When RuCo4Si10 (ruthenium cobalt silicide) (No. 166) ([0001] axis strained uniaxially by +3%) is calculated with LAK, the density of states within about 0.4 eV of the Fermi level is 0.326 states/eV per atom.